Computed values

monoclinic YAgSnTe3 (P21/m, No. 11) by r2SCAN+rVV10 -> Vzz at the Ag nucleus -1.18 ×10²¹ V/m², ηQ(Ag) 0.50, Vzz at the Y nucleus -1.49 ×10²¹ V/m², ηQ(Y) 0.78, Vzz at the Sn nucleus -5.40 ×10²¹ V/m², ηQ(Sn) 0.45